Computed values

SevenNet-0 (machine-learned potential) gives Na9Ag3Sb4O16 (space group P2) a ΔHf of -1.44 eV/atom.

PBEsol predicts that HfTi5Nb2N8 (space group #139) has a DOS within ~0.4 eV of EF of 0.441 states/eV per atom.

SCAN predicts that C substituting for Ge (site 8 of 8) in Sn3Ge8Si (space group Cm) (1 in 24) (remark: doubtful: it includes the strain energy of another functional's geometry) has a substitution energy of 3.00 eV.

PET-OMat-S (machine-learned potential) gives a Nb_Ti center in TiMo3Si2C6 (space group #156) (substituted fraction x = 1/4) a substitution energy of 0.83 eV.

optPBE-vdW predicts that an Ag_Al center in γ-TiAl (space group #123) (substituted fraction x = 1/16) has a substitution energy of 0.91 eV.

MS-PBEl predicts that a TaAu2Cu(110) slab (space group #99) (t_film = 10.1 Å) has a DOS within ~0.2 eV of EF of 0.652 states/eV per atom.

PBEsol predicts that a Vac_N^0 center in CdIn2GeN4 (space group #121) (32-atom supercell) has a theoretical largest spacing between adjacent energy levels near the Fermi level of 0.938 eV and a theoretical E_LUMO − E_HOMO of 0.000 eV.

HSE12s gives a MnFe7(100) slab (space group #65) (t_film = 5.6 Å) (remark: doubtful) a vacuum work function of 3.27 eV.

HSE06 predicts that a (100)-oriented film of VPd2 (slab thickness of about 12 Å) has a vacuum work function of 4.22 eV.

r2SCAN predicts that a Ba2HfOS3(010) slab (space group #71) (t_film = 12.4 Å) has a γ_surf of 0.72 J/m².

PBEsol predicts that TaNb2Ru5 (space group #55) has a Debye temperature derived from elastic moduli of 384.2 K.

HSE06 gives the (110) surface of Ta3Nb4Mn (space group P4/mmm) (6.8 Å film) (remark: doubtful: the cells may be in different spin or electronic states, so their differences needn't come from the stated change) a DOS within ~0.2 eV of EF of 0.697 states/eV per atom.

PBEsol predicts that In3Al3As4Sb2 (space group C222) has a length of lattice vector a of 6.033 Å, a b lattice parameter of 18.03 Å and a c lattice constant of 6.024 Å.

MACE-MPA-0 (machine-learned potential) gives a Ni_Ir center in SrCaIr2Si2 (space group #99) (substituted fraction x = 1/8) (remark: doubtful: it relaxed to a cell whose proportions differ from the given one's by over 8%) a substitution energy of 0.95 eV.

MACE-MPA-0 (machine-learned potential) predicts that a Ge_Si center in ThCr2Si2-type NpCo2Si2 (substituted fraction x = 1/10) (remark: not the ground state) has a substitution energy of 0.54 eV.

r²SCAN0 gives a Sb_Mo center in W3MoSe4Te4 (space group #187) (substituted fraction x = 1/4) (remark: doubtful: the moment doesn't fit the electron count, so bands are partly filled on this k-mesh) a theoretical largest spacing between adjacent energy levels near the Fermi level of 0.243 eV, a theoretical E_LUMO − E_HOMO of 0.000 eV, a total magnetic moment per cell of 0.500 μB and a maximum spin magnetic moment on a single atom of 0.159 μB.

PBEsol predicts that the (100) surface of Cs3PtO4 (space group I4/mmm) (6.7 Å film) has a DOS within ~0.2 eV of EF of 1.367 states/eV per atom.

LDA+U predicts that BaNiO2 (space group P3121) has a net magnetization of 0.50 Bohr magnetons per atom.

PBEsol predicts that a Cd_In center in MgInAlTe4 (space group #82) (substituted fraction x = 1/5) has a substitution energy of 0.69 eV.

vdW-DF gives BaNi2Ge (space group #166) (remark: doubtful: it includes the strain energy of another functional's geometry) a ΔHf of -0.35 eV/atom.

HSE06 predicts that La4Cu8Ge2Sb5P (space group #121) has a theoretical band gap of 0.00 eV.

r²SCAN+D3(BJ) gives the (10-10) surface of Pd5Zn (space group P-62m) (12.3 Å film) a γ_surf of 2.27 J/m².

r2SCAN gives a PbCdOCl2(010) slab (space group #14) (t_film = 6.0 Å) a theoretical direct gap Eg,dir of 4.037 eV.

HSE06 predicts that a (11-20)-oriented film of Ta2VC2 (thickness ≈ 9 Å, indices referred to the ordered cell, Nb substituted for the outermost Ta) has a net magnetization of 0.11 Bohr magnetons per atom.

AM05 gives an Ir_Pd center in kotulskite (PdTe) (substituted fraction x = 1/16) (remark: doubtful: it includes the strain energy of another functional's geometry) a substitution energy of 0.82 eV.

r²SCAN+D3(BJ)-ATM gives Nb3W3Mo2 (space group Immm) a DOS within ~0.4 eV of EF of 0.494 states/eV per atom.

vdW-DF-cx predicts that FeAl3Si2 (space group #108) has a DOS within ~0.4 eV of EF of 0.239 states/eV per atom.

SOGGA predicts that TiSn2TaSe3S5 (space group #6) (remark: doubtful: it includes the strain energy of another functional's geometry) has a ΔH_mix relative to TiSn2TaS8 (P2/m) and TiSn2TaSe8 (P2/m) of 1.585 meV atom⁻¹.

PBEsol predicts that a Vac_Sr^0 center in SrPt2GaGe (space group #129) (30-atom supercell) has a DOS within ~0.4 eV of EF of 0.557 states/eV per atom.

LDA gives Ca2Al2O5 (space group #46) (remark: doubtful: it includes the strain energy of another functional's geometry) a ΔHf of -3.50 eV/atom. In the lab, Ca2Al2O5 (phase not stated) shows a formation enthalpy of -704 kcal/mol (298 K).

r2SCAN gives a (0001)-oriented film of TaNi3 (about 13 Å thick, with cobalt in place of the outermost nickel) (remark: doubtful) a vacuum work function of 5.15 eV.

PBEsol gives Cr5NiS8 (space group #2) (remark: not the ground state) a net magnetization of 0.81 Bohr magnetons per atom.